DFT results

The point defect Vac_Mo (q = 0) (site 2 of 4) in titanium molybdenum ruthenium nitride (Ti3Mo4RuN8) [Cm, No. 8] (32 atoms/cell) was studied in HSE12, where its density of states within about 0.4 eV of the Fermi level equals 0.248 states/eV per atom.

The (10-10) surface of Ba6Pt2Au [P-31m] (6.8 Å film) was studied in r²SCAN, where its density of states within about 0.2 eV of the Fermi level equals 0.772 states/eV per atom.

A neutral Ti-on-Zr antisite (next to 1 Ge and 4 Si) in Zr2Ti2GeSi [P4mm] (24-atom cell) was studied in HSEsol, where its density of states within about 0.4 eV of the Fermi level equals 0.640 states/eV per atom.

Within SG4, the (010) surface of RhPd5 [Cmmm] (11.6 Å film) is found to have a work function of 5.0 eV.

Within HSE, the (10-10) surface of CaCd2 [P63/mmc] (10.3 Å film) is found to have a density of states within about 0.2 eV of the Fermi level of 0.513 states/eV per atom.

Within rVV10, a neutral Sr vacancy in SrRh4P3 [P4/mmm] (32-atom cell, from the pure elements) (remark: doubtful: it includes the strain energy of another functional's geometry) is found to have a formation energy of 2.8 eV.

Within r²SCAN, the (001) surface of perovskite BiRhO3 (8.0 Å thick) is found to have an electron affinity of 3.8 eV.

La4Sn3 [I-43d] was studied in optB86b-vdW (remark: doubtful: it includes the strain energy of another functional's geometry), where its formation energy equals -0.8 eV/atom.